- ScGaN2 in P4/mmm, -0.8% uniaxial strain along [100]: hybrid DFT (HSE06) calculated band gap 0.6 eV
- tetragonal ordered Ba0.5Sr0.5TiO3 in #99: HSE03 calculated band gap 3.0 eV [experiment: Ba0.5Sr0.5TiO3 (alloy, Pm-3m): optical gap = 3.05 eV (film, spin-coated at 5500 rpm on Si(100), annealed 850 C, reflectance Tauc plot)]
- TeSe5 in P1: RPBE+D3 calculated band gap 0.3 eV
- B2 lithium auride, +3% biaxial (111) strain at constant perpendicular cell length: DFT (PBEsol) calculated band gap 0.0 eV
- hexagonal Ta5VN6 in #174, -0.5% uniaxial strain parallel to [1-100]: DFT (r2SCAN) calculated band gap 0.0 eV
- CO2 in P3121: DFT (PBE) calculated band gap 6.2 eV
- β-K2Hg3Ge2S8, uniaxial ε_[100] = +3%, ε⊥ = 0: DFT (PBEsol) calculated band gap 1.5 eV [experiment: unstrained K2Hg3Ge2S8 (monoclinic, C2): band gap = 2.7 eV]
- B1 calcium selenide, uniaxial ε_[111] = +2.4%, ε⊥ = 0: DFT (LDA) calculated band gap 1.8 eV [experiment: unstrained CaSe (NaCl type, Fm-3m): band gap = 3.85 eV (single crystal, 2 K, indirect, X conduction band to Gamma valence band)]
- YSc2GaN4 in I4/mmm, on the lattice of YSc2InN4: DFT (PBEsol) calculated band gap 0.5 eV
- HfGe3O8 in I4/mmm, on the lattice of HfZr3O8: DFT (LDA) calculated band gap 0.0 eV
- Sn2ZrPbO6 in P4/mmm: HSE06@PBE calculated band gap 2.5 eV
- trigonal SnSi11 in #156, -1.5% equibiaxial strain in (0001): rSCAN calculated band gap 0.0 eV
- hexagonal cadmium sulfide, +2% uniaxial strain parallel to [11-20]: DFT (PBEsol) calculated band gap 1.0 eV [experiment: unstrained CdS (greenockite, P63mc): band gap = 2.4 eV]
- trigonal Cd2ZnTe3 in #164, constrained to the Pb2ZnTe3 lattice: vdW-DF-cx calculated band gap 0.0 eV
- orthorhombic TiMo2WTe8 in #25: DFT (LDA) calculated band gap 0.0 eV
- BaSrHfTiO6 in Pmmm: HSE03 calculated band gap 3.7 eV